Computed values

- B₄AsP₃(102) slab [I-42m]: DFT (r2SCAN) surface energy 1.95 J/m²
- AcNi₂B₂(001) slab [I4/mmm], treated as non-magnetic: DFT (PBEsol) surface energy 1.53 J/m²
- Cu16Ta3Nb12WO48 [C2], (111) surface: DFT (r2SCAN) surface energy 0.85 J/m²
- Mo₃AlB₈(20-21) slab [P6/mmm]: DFT (r2SCAN) surface energy 1.20 J/m²
- boron nitride(10-10) slab [P6₃mc]: r2SCAN+D4 surface energy 2.79 J/m²
- K₃SeF(120) slab [Pnma]: DFT (r2SCAN) surface energy 0.36 J/m²
- NaGe10MoTe8Se4 [P3m1], (11-20) surface: r2SCAN+rVV10 surface energy 0.48 J/m²
- Cs₂La₂Ta₃NbO₁₄(001) slab [Cmm2]: DFT (r2SCAN) (remark: may be polar) surface energy 1.52 J/m²
- Ti₃Re₂AlB₄(10-18) slab [P6₃/mmc]: DFT (r2SCAN) surface energy 2.65 J/m²
- NbV₃O₁₀(001) slab [P-4m2]: r2SCAN+rVV10 surface energy 0.21 J/m²
- CaZn₂Sb₂(10-13) slab [P-3m1]: DFT (r2SCAN) surface energy 0.48 J/m²
- SnGe₂(10-13) slab [P-3m1]: DFT (r2SCAN) surface energy 0.89 J/m²
- Sr₈Zn₄Ta₃SbO₂₀F₄(2-10) slab [P1]: r2SCAN+rVV10 surface energy 1.19 J/m²
- Cd23PtSe24 [P-1], (10-2) surface: DFT (r2SCAN) surface energy 0.42 J/m²
- MgAl₂Ge₂(0001) slab [P-3m1]: DFT (r2SCAN) surface energy 0.64 J/m²
- CuAsS2 [Pnma], (013) surface: r2SCAN+rVV10 surface energy 0.39 J/m²
- HfSn₃O₈(001) slab [P2/m]: DFT (r2SCAN) surface energy 1.47 J/m²
- Sc₂HfTe₂(001) slab [I4/mmm]: r2SCAN+rVV10 surface energy 0.19 J/m²
- OsIrSiP₇(010) slab [P2₁]: DFT (r2SCAN) (remark: may be polar) surface energy 1.57 J/m²
- In₂SiS₃(1-10) slab [P-1]: r2SCAN+rVV10 surface energy 0.24 J/m²
- Ag2ZnSiTe4 [I-4], (001) surface: DFT (r2SCAN) (remark: may be polar) surface energy 0.42 J/m²
- Hf₃Zr₃O₁₀Se₂(010) slab [Pc]: r2SCAN+rVV10 surface energy 1.74 J/m²
- Sn₉Te₁₀(001) slab [P4/mmm]: r2SCAN+rVV10 surface energy 0.26 J/m²
- Li₂Cu₂HgZnSn₂S₈(210) slab [P-4]: DFT (r2SCAN) surface energy 0.68 J/m²
- AgHgI₂(012) slab [P-1]: r2SCAN+rVV10 surface energy 0.20 J/m²
- SrCaPrSbO₆(001) slab [P-1]: DFT (r2SCAN) surface energy 1.09 J/m²
- NaGdZn₆V₁₆O₄₈(1-10) slab [P1]: DFT (r2SCAN) surface energy 0.68 J/m²
- Cu₂HfI₆(302) slab [P2₁/c]: r2SCAN+D4 surface energy 0.17 J/m²
- D022 tantalum trialuminide(110) slab: DFT (r2SCAN) surface energy 2.02 J/m²
- Sr₂TiGeO₆(210) slab [P4/mmm]: DFT (r2SCAN) surface energy 1.27 J/m²
- Sm₄Re₃Al₅(100) slab [P2₁/m]: DFT (r2SCAN) surface energy 1.47 J/m²
- Y2Mg2Si2Te [R-3m], (0001) surface: r2SCAN+rVV10 surface energy 0.87 J/m²